Computed values

compound  symmetry  case  theory  result  measured
WMoO₆  P4cc, tetragonal  -  SevenNet-0 (machine-learned potential)  lowest zone-center optical phonon frequency (negative if imaginary) -59.39 1/cm  -
TaSe₂  -  freestanding sheet, +0.75% uniaxial strain along a shortest lattice vector  PBE  lowest zone-center optical phonon frequency (negative if imaginary) 129.8 1/cm  -
YScN2  C2/m  -  PET-OMat-S (machine-learned potential)  lowest zone-center optical phonon frequency (negative if imaginary) 106.9 1/cm  -
LiF  Fm-3m  -0.5% biaxial strain in the (001) plane  PBE  lowest zone-center optical phonon frequency (negative if imaginary) 257.8 1/cm; ε∞ (isotropic average) 2.046; long-wavelength index of refraction (isotropic average) 1.430; birefringence (ne − no) 0.004  unstrained LiF (Fm-3m): electronic permittivity = 1.92 (square of refractive index); unstrained LiF (NaCl type, Fm-3m): refractive index = 1.3915